r2SCAN meta-GGA gives the (100) face of TiSiC2 (P-4m2) (thickness t = 14.3 Å) an ionization energy of 4.42 eV. r2SCAN meta-GGA predicts that a Cd-on-Ga substitution (CdGa) in a sheet of GaSF (1 out of 12) (remark: doubtful) has an ionization energy of 8.54 eV. HSE12 gives the (010) face of magnesium mercury sulfide (Mg2HgS3) (Fdd2) (thickness t = 18.2 Å) an ionization energy of 7.08 eV. r2SCAN meta-GGA gives a (001) slab of GeTe2 (approx. thickness 12 Å, Se instead of the outermost Te) an ionization energy of 5.48 eV. DFT (PBEsol) gives the (11-20) face of rubidium calcium chloride (RbCaCl3) (R3c) (thickness t = 3.8 Å) an ionization energy of 6.72 eV. r²SCAN+D3(BJ) gives the (11-20) face of magnesium cadmium zinc selenide (MgCd2ZnSe4) (P3m1) (thickness t = 10.5 Å) an ionization energy of 6.11 eV. r2SCAN meta-GGA predicts that the (100) face of strontium lead sulfide (Sr4PbS5) (I4/mmm) (thickness t = 6.3 Å) has an ionization energy of 3.78 eV. BEEF-vdW gives the (100) face of scandium bismuth sulfide (ScBiS3) (P21/m) (thickness t = 12.2 Å) an ionization energy of 6.84 eV.